First-principles data

When triclinic Sn2In6Cu3Li3S14 [P1] is calculated with r²SCAN+rVV10, the ΔE_f is -0.8 eV per atom.
When SrCa2PbSe4 [P4/mmm] is calculated with DFT-r2SCAN, the ΔE_f is -1.9 eV per atom.
When rhombohedral TaScCN [R3m] is calculated with DFT-r2SCAN, the ΔE_f is -1.3 eV per atom.
When cubic RuAs3 [Im-3] is calculated with DFT-r2SCAN, the ΔE_f is -0.2 eV per atom.
When orthorhombic BeHoB4 [Cmmm] is calculated with DFT-r2SCAN, the ΔE_f is -0.5 eV per atom.
When MnFe3Co4 [Im-3m] is calculated with DFT-r2SCAN, the ΔE_f is -0.2 eV per atom.
When triclinic TiNiLa2O6 [P-1] is calculated with r²SCAN+U, the ΔE_f is -3.2 eV per atom.
We ran r²SCAN+rVV10 on In4WO5 [I4/m] and found that its ΔE_f is -1.5 eV per atom.